Calculated properties

- amorphous hydrogenated silicon carbide (a-SiC:H) containing 42 at.% hydrogen (Si40C44H60 model), one NH3 molecule, guest stationary in the most stable position of one cell, its centre 1.76 Å from the nearest atom of the empty glass, nearest guest–host pair H–H at 1.82 Å: r2SCAN+rVV10 (remark: the glass is a bond-switching model) 7th highest harmonic normal-mode frequency of the gas species with the glass network fixed 840 cm^-1, 8th highest harmonic normal-mode frequency of the gas species with the glass network fixed 760 cm^-1, 9th highest harmonic normal-mode frequency of the gas species with the glass network fixed 430 cm^-1, 10th highest harmonic normal-mode frequency of the gas species with the glass network fixed 340 cm^-1, 11th highest harmonic normal-mode frequency of the gas species with the glass network fixed 310 cm^-1, 12th highest harmonic normal-mode frequency of the gas species with the glass network fixed 230 cm^-1
- methylated amorphous SiO2 (a model of SiOCH), with 2.8 Si-CH3 and 1.4 OH per nm², reaction [C4H10O3Si]H* + RuO4 → [C4H10O3Si]RuO3(OH)* at a full inhibitor layer of butyltrihydroxysilane (bound by Si(nBu)(OH)3 → SiC4H11O3* + H*; 2.8 per nm²), less one molecule per cell,, 1.45 nm² cell: r2SCAN+rVV10 (remark: an unconfirmed saddle; one patch of a glass that a learned potential made; the slab may have a lower form) shorter reacting H-O distance at the transition state 1.09 Å, reacting H-O distance at the transition state (longer of two) 1.41 Å, interatomic distance between the reacting ruthenium and oxygen atoms at the transition state 2.28 Å
- Mo [#229], under uniaxial compression along [111], all other stress components relaxed: DFT (r2SCAN) E_strain at 0.8% compressive strain 0.9 meV per atom, E_strain at 2% compressive strain 5.7 meV per atom, E_strain at 4% compressive strain 24.9 meV per atom, E_strain at 6% compressive strain 60.6 meV per atom, E_strain at 8% compressive strain 116.1 meV per atom, E_strain at 10% compressive strain 195.4 meV per atom
- antipolar orthorhombic (Pbca) Hf0.5Zr0.5O2 doped with 6.25 cat.% Ce, +2% biaxial strain relative to the polar phase's (001) plane, lowest-energy orientation for this phase, one Hf15Zr15Ce2O64 SQS cell: r2SCAN+rVV10 (remark: not checked against measurements) smallest of the three pseudocubic lattice parameters 4.961 Å, second-longest pseudocubic lattice parameter 5.168 Å, longest edge of the pseudocubic cell 5.376 Å
- am-HfO2 with a surface OH concentration of 6.7 per nm², surface Hf atom (bonded to 6 O, and to Cl of the adsorbate; 3.1 Å below the adsorbate-free surface's top heavy atom) beside intact adsorbed HfCl4, areal coverage of 0.84 per square nanometer: r2SCAN on r2SCAN+rVV10 geometries (remark: one small patch, and a learned potential made the glass) ground-state QTAIM charge of Hf 2.66 e, Bader atomic charge q(Hf) in the core-hole final state, hole charge counted 2.79 e
- oxygen vacancy in amorphous indium–gallium–zinc oxide (In:Ga:Zn atomic ratio 2:3:1), model 4 (174 atoms/cell): HSE06 + transition-state theory with r2SCAN prefactors (remark: a learned potential made the glass; not checked against measurements; corrected for the glass's own relaxation) base-10 logarithm of the defect diffusivity in cm²/s at 100 °C, Fermi energy at the conduction band edge, with trapping at charge 0 -17.1, base-10 logarithm of the defect diffusivity in cm²/s at 200 °C, Fermi energy at the conduction band edge, with trapping at charge 0 -13.7, base-10 logarithm of the defect diffusivity in cm²/s at 300 °C, Fermi energy at the conduction band edge, with trapping at charge 0 -11.4, base-10 logarithm of the defect diffusivity in cm²/s at 400 °C, Fermi energy at the conduction band edge, with trapping at charge 0 -9.8
- vanadium on W's site in free-standing monolayer WS2 (2H) under 2% biaxial compression: hybrid DFT (HSE06) (remark: such sites, shapes and spins missed their lab check) M_tot (spin only, q = -1) 0.0 μB, shortest V–S bond length, charge state -1 2.32 Å, Bader charge of the V atom in charge state -1 1.42 e
- one Pt atom on free-standing monolayer 1H-MoS2 with two neighbouring empty S columns, where it lands: r2SCAN+rVV10 (remark: this method missed its lab check) vertical distance from the sheet midplane 1.92 Å
- wurtzite Al0.67Sc0.33N(0001) film sandwiched between two Pt(111) electrodes under short-circuit boundary conditions, 8 cation planes thick, ordered alloy with zigzag chains of the rarer cation, fcc Pt strained to fit the film, abrupt single-domain model, with Si in place of all the outermost cations at its top interface, polarized away from the top interface, at the interface that the polarization points toward: r2SCAN+rVV10 (remark: not checked against measurements) number of contacts from film Al to electrode Pt, normalized by interface area 7.2 per nm², minimum distance between Al in the film and Pt in the electrode 2.53 Å, mean interfacial bond length between film Al and electrode Pt 2.53 Å, number of contacts from film Sc to electrode Pt, normalized by interface area 14.5 per nm², minimum distance between Sc in the film and Pt in the electrode 2.69 Å, mean interfacial bond length between film Sc and electrode Pt 3.13 Å
- reaction TaF5(g) + 5 AlCl3(g) + 5/2 H2(g) → Ta(s) + 5 AlCl2F(g) + 5 HCl(g): r2SCAN+rVV10//rev-vdW-DF2 (remark: this method missed its lab check, putting depositions too far uphill) reaction energy from total electronic energies 4.46 eV, reaction free energy at 200 °C with each gas at 1 bar 3.17 eV, reaction free energy at 300 °C with each gas at 1 bar 2.90 eV, reaction free energy at 400 °C with each gas at 1 bar 2.63 eV
- second transition structure in the reaction where the HF2⁻ anion cleaves the Si–N bond of Si(NH2)F2–NHSiH3 (a molecular model of silicon nitride) in water, 3 further explicit waters, etchant at 1 mol/L, associative path; at this point: 2 H transfers: B3LYP-D4/C-PCM Si–N distance to the leaving group 1.813 Å, abs(ν_imag) 1002 cm^-1
- methyl-terminated OSG (SiCOH) with Me/Si ≈ 0.67 (Si27C18O45H54 cell), one Kr atom, deepest energy well in a single cell, centered 2.77 Å from the closest atom of the undisturbed matrix, with a closest contact of 2.90 Å between Kr and H: r2SCAN+rVV10 (remark: not checked against measurements; the glass is a bond-switching model) dissolution energy (referenced to the free gas, negative if favorable) -0.27 eV, zero-point energy correction to the solution energy 0.01 eV